Computed values

| Crystal | Symmetry | Case | Functional | Remark | Principal ¹⁷O hyperfine value (smallest in size) [MHz] | Principal ¹⁷O hyperfine value (middle in size) [MHz] | Principal ¹⁷O hyperfine value (largest in size) [MHz] | Core-polarization part of the isotropic ¹⁷O hyperfine coupling [MHz] |
|---|---|---|---|---|---|---|---|---|
| ordered Hf0.5Zr0.5O2 | Pc | C_O-V_O pair, polar orthorhombic phase, Hf and Zr in alternate (001) planes, charge +1, spin 1/2, on the O site with 2 Hf and 2 Zr at a mean 2.19 Å and the O site with 2 Hf and 2 Zr at a mean 2.19 Å, about C1 symmetry, nucleus: O with 2 Hf at 2.06 to 2.12 Å and 1 Zr at 2.11 Å, 2.83 Å from the atom with the most spin | hybrid DFT (HSE06) | this charge is never the stable one | -3.89 | -4.01 | -16.9 | 3.34 |
| MgO | Fm-3m | vacancy of Mg, charge +2, spin 2, about D4h symmetry, nucleus: O with 5 Mg at 2.07 to 2.10 Å, 3.0 Å from the atom with the most spin, mean of 2 alike | hybrid DFT (HSE06) | HSE06, which gave the structure, may spread the hole too far | 0.80 | 0.80 | -19.5 | 7.72 |
| bixbyite In2O3 | Ia-3 | Mg on In's site, charge +1, spin 1, on the In site with 6 O at a mean 2.19 Å, about C1 symmetry, nucleus: O with 1 Mg at 2.20 Å and 2 In at 2.20 to 2.30 Å, with the most spin | hybrid DFT (HSE06) | a lower, rearranged state exists | 38.1 | 38.8 | -139 | 51.0 |
| sinoite (Si2N2O) | - | V_N-H_i pair, charge +1, spin 1/2, about C1 symmetry, nucleus: O with 2 Si at 1.59 to 1.64 Å, 4.62 Å from the atom with the most spin | hybrid DFT (HSE06) | this charge is never the stable one | -10.1 | -10.5 | -27.7 | 4.42 |
| baddeleyite-type HfO2 | - | point defect Ru_i, charge +1, spin 1/2, about Ci symmetry, nucleus: O with 1 Ru at 2.06 Å and 3 Hf at 2.10 to 2.20 Å, 2.06 Å from the atom with the most spin, mean of 2 alike | hybrid DFT (HSE06) | - | -0.39 | 1.29 | -7.64 | 0.71 |
| low quartz (SiO2) | - | B_Si-H_i pair, charge -1, spin 1/2, about C1 symmetry, nucleus: O with 2 Si at 1.60 to 1.63 Å, 2.35 Å from the atom with the most spin | hybrid DFT (HSE06) | this charge is never the stable one | -23.9 | -24.1 | -36.0 | 2.49 |
| monoclinic ZrO2 | P21/c | point defect Mg_Zr, charge -1, spin 1/2, about C1 symmetry, nucleus: O with 1 Mg at 2.18 Å and 2 Zr at 2.20 to 2.25 Å, with the most spin | hybrid DFT (HSE06) | this charge is never the stable one | 84.1 | 84.7 | -300 | 109 |
| alpha-quartz GeO2 | - | point defect B_Ge, charge +1, spin 1, about C1 symmetry, nucleus: O with 1 B at 1.38 Å and 1 Ge at 1.76 Å, 2.38 Å from the atom with the most spin | hybrid DFT (HSE06) | a lower, rearranged state exists | 0.25 | -6.93 | -12.0 | 5.58 |
| HfSiO4 | I41/amd | Si on Hf's site, charge +1, spin 1/2, about C1 symmetry, nucleus: O with 1 Si at 1.63 Å and 2 Hf at 2.13 to 2.24 Å, 2.65 Å from the atom with the most spin | hybrid DFT (HSE06) | a lower, rearranged state exists | 1.73 | 2.01 | -18.6 | 5.48 |
| InGaZnO4 | P2/m | W_In-V_Ga pair, Ga and Zn ordered in rows, charge +2, spin 1, on the In site with 6 O at a mean 2.19 Å, about C1 symmetry, nucleus: O with 1 Ga at 1.88 Å and 1 Zn at 1.98 Å, 3.6 Å from the atom with the most spin | hybrid DFT (HSE06) | - | 38.4 | 38.8 | -147 | 53.3 |
| alpha-Al2O3 | R-3c | F on O's site, charge 0, spin 1/2, about C2 symmetry, nucleus: O with 4 Al at 1.82 to 2.03 Å, 1.99 Å from the atom with the most spin, mean of 2 alike | hybrid DFT (HSE06) | this charge is never the stable one | -146 | -146 | -176 | 5.21 |
| anatase (TiO2) | - | point defect Fe_Ti, charge +2, spin 2, about Cs symmetry, nucleus: O with 3 Ti at 1.91 to 2.00 Å, 4.28 Å from the atom with the most spin, mean of 2 alike | hybrid DFT (HSE06) | a lower, rearranged state exists | -0.33 | -0.35 | -4.32 | 1.00 |
| β-Ga2O3 | - | point defect P_O, charge +2, spin 1/2, on the O site with 3 Ga at a mean 1.91 Å, about C1 symmetry, nucleus: O with 3 Ga at 1.85 to 1.95 Å, 2.76 Å from the atom with the most spin | hybrid DFT (HSE06) | this charge is never the stable one | -11.8 | -12.1 | -31.8 | 5.11 |
| A-La2O3 | - | point defect V_La, charge -2, spin 1/2, about Cs symmetry, nucleus: O with 4 La at 2.36 to 2.53 Å, 2.98 Å from the atom with the most spin | hybrid DFT (HSE06) | this charge is never the stable one; the state is in doubt | 1.05 | 1.17 | -13.6 | 4.10 |
| wurtzite ZnO | P63mc | point defect Cr_Zn, charge +2, spin 1, about C3v symmetry, nucleus: O with 1 Cr at 1.78 Å and 3 Zn at 2.11 to 2.13 Å, 1.78 Å from the atom with the most spin, mean of 3 alike | hybrid DFT (HSE06) | - | -2.37 | -4.11 | 9.90 | 0.37 |